compound; case; theory; remark; shortest adsorbate–surface Hf–W distance [Å]
HfI4/W(110), clean surface; coverage 0.88 per nm², intact; rev-vdW-DF2; partly dissociated, with a bond stretched by over 18%; 2.76